Ti₂HfCN₂ [P-3m1, No. 164]; r2SCAN meta-GGA; lattice constant a: 3.115 Å; lattice constant c: 7.517 Å